r2SCAN run on orthorhombic Al2Ag5Ba in Immm finished: calculated bandgap energy = 0.00 eV
r²SCAN+U run on monoclinic AgCeP4O12 in P21/c finished: incompressibility = 51 GPa
r2SCAN run on trigonal Be8OsMo3 in P3m1 finished: DOS at EF = 0.26 per eV per atom
r2SCAN run on La8In3Sn in Pmmn finished: mean atoms-in-molecules (AIM) basin volume for La = 28.7 Å³, mean atoms-in-molecules (AIM) basin volume for In = 41.3 Å³, mean atoms-in-molecules (AIM) basin volume for Sn = 43.2 Å³
r2SCAN run on orthorhombic Ga3Ti2 in Fdd2 finished: ρλ along the worst axis = 24.6 ×10⁻¹⁶ Ω m²
r2SCAN run on monoclinic Co2Ti3Zr4 in C2/m finished: calculated bandgap energy = 0.00 eV
r2SCAN run on Ni3Mo2Si Laves phase finished: PDOS(EF) of molybdenum 4d orbitals per eV per atom of Mo = 0.90, PDOS(EF) of nickel 3d orbitals per eV per atom of Ni = 0.68, PDOS(EF) of silicon 3p orbitals per eV per atom of Si = 0.15
r2SCAN run on tetragonal Nb5P4 in I4/m finished: bare conduction-electron plasma energy Ep = 2.42 eV, minimum Drude plasma frequency over polarization directions = 2.07 eV, lowest plasmon excitation energy = 20.49 eV, solar absorptivity of the opaque material = 47 %, VLT (10 nm film) = 28 %, hyperbolic bandwidth = 0.00 eV
r2SCAN run on tetragonal In5Mg4 in I4/mmm finished: V/N = 23.5 Å^3/atom
r2SCAN run on orthorhombic NbHf in Imma finished: Im ε_inter at ħω = 0.5 eV = 84, Im ε_inter at ħω = 0.75 eV = 67, Im ε_inter at ħω = 1 eV = 57, Im ε_inter at ħω = 1.25 eV = 32, Im ε_inter at ħω = 1.5 eV = 22, Im ε_inter at ħω = 2 eV = 17
r2SCAN run on Y4ZrIr5 in P4/mmm finished: ε1 at 633 nm = -6.1, imaginary dielectric function ε2(633 nm) = 12
r2SCAN run on hexagonal SmK3Si2O7 in P63/mcm finished: EFG Vzz (Si) = 2.58 ×10²¹ V/m², Si-site field-gradient asymmetry parameter = 0.11
r2SCAN run on tetragonal Sc2VO8As in I-4m2 finished: energy separation between the two highest valence bands = 0.12 eV
r²SCAN+rVV10 run on orthorhombic ordered Mg0.5Zn0.5Te in Pna21 finished: electron effective mass me* along the c direction = 0.15 mₑ, effective electron mass in the b direction = 0.18 mₑ, effective mass of electrons along the crystallographic a axis = 0.19 mₑ
HSE06 run on C9H7BrCuN3O2 in P-1 finished: calculated bandgap energy = 2.28 eV
r2SCAN run on MnCoRhGe in F-43m (remark: metallic, and in good metals electrons carry most of the heat) finished: electronic thermal conductivity at 300 K from the Wiedemann–Franz law (PBEsol) = 46 W m-1 K-1, B/G ratio = 2.45, longitudinal wave speed cL = 5.71 km s⁻¹, transverse wave speed cT = 2.93 km s⁻¹, Debye-averaged speed of sound = 3.29 km s⁻¹, TD = 418 K, minimum lattice thermal conductivity = 1.2 W m-1 K-1
r2SCAN run on orthorhombic IrNi3Sc4 in Pmmm finished: free-carrier plasma frequency = 5.49 eV, root mean square (RMS) electron velocity on the Fermi surface = 5.68 ×10⁵ m/s, figure of merit ρ0λ = 9.54 ×10⁻¹⁶ Ω m², minimum plasma energy ħω_p = 4.94 eV, highest plasma frequency ωp in any direction = 5.89 eV, ρλ along the most favorable axis = 8.42 ×10⁻¹⁶ Ω m²
r2SCAN run on tetragonal ordered RhIn0.75Al0.25 in P4/mmm finished: incompressibility = 181 GPa
HSE06 run on Cr2O2(PO4)(P2O7) in P21/c finished: calculated bandgap energy = 0.00 eV
r2SCAN run on NiIr2InB in P4/mmm finished: average Ni Bader charge = 0.19 e, average Ir Bader charge = -0.57 e, average In Bader charge = 0.99 e, average B Bader charge = -0.05 e
r²SCAN+rVV10 run on orthorhombic BiSc5Sb4 in Immm finished: color coordinate L* = 73, CIE 1976 a* coordinate = 1, b* (CIELAB color) = 0.00, chroma C* = 1
r2SCAN run on monoclinic Ga2Pd8Se in C2/m finished: EFG Vzz (Ga) = 0.99 ×10²¹ V/m², Ga-site field-gradient asymmetry parameter = 0.60, size of the Ga NMR quadrupolar coupling CQ = 4.08 MHz, Ga NQR frequency ν_NQR (highest line) = 2.16 MHz, EFG Vzz (Se) = -3.41 ×10²¹ V/m², Se-site field-gradient asymmetry parameter = 0.78
r2SCAN run on tetragonal Ag2Cu3 in P4/nmm finished: V/N = 13.8 Å^3/atom
r2SCAN run on Sr13Al6Si8O in C2/m finished: shear modulus G = 31.9 GPa, Young modulus = 77.1 GPa, ν = 0.21, density = 3.24 g cm⁻³, modulus of hydrostatic compression = 44.1 GPa, elastic anisotropy index Aᵁ = 0.09
r²SCAN+U run on cubic MnCo3Cu2O8 in P213 finished: V/N = 9.6 Å^3/atom
r2SCAN run on monoclinic IrRh4Ni5 in C2/m finished: shortest Ni–Rh distance = 2.51 Å, shortest Ni–Ir distance = 2.58 Å
r2SCAN run on tetragonal Cu4La3As4O2 in I4/mmm (remark: metallic, and in good metals electrons carry most of the heat) finished: B/G ratio = 2.10, longitudinal wave speed cL = 4.53 km s⁻¹, transverse wave speed cT = 2.44 km s⁻¹, Debye-averaged speed of sound = 2.73 km s⁻¹, TD = 309 K, minimum lattice thermal conductivity = 0.76 W m-1 K-1
r²SCAN+rVV10 run on monoclinic La4Sb2AsTe in P2/m finished: average La Bader charge = 1.60 e, average Sb Bader charge = -1.64 e, average As Bader charge = -1.75 e, average Te Bader charge = -1.36 e
r2SCAN run on filled skutterudite SnCo4Sb12 finished: free-carrier plasma frequency = 2.88 eV, root mean square (RMS) electron velocity on the Fermi surface = 4.36 ×10⁵ m/s, figure of merit ρ0λ = 28.2 ×10⁻¹⁶ Ω m²
r2SCAN run on orthorhombic CaLiNaBr4 in Imma finished: r²SCAN energy gap without spin-orbit interaction = 5.24 eV
r2SCAN run on rhombohedral Na3PO3Se in R3c finished: calculated smallest direct gap = 4.35 eV
r2SCAN run on YNi4Ga6 in P-6m2 finished: bare conduction-electron plasma energy Ep = 4.83 eV, minimum Drude plasma frequency over polarization directions = 4.01 eV, lowest plasmon excitation energy = 14.94 eV, Q_LSP (−ε′/ε″) at 633 nm = 0.33, solar absorptivity of the opaque material = 36 %, VLT (10 nm film) = 26 %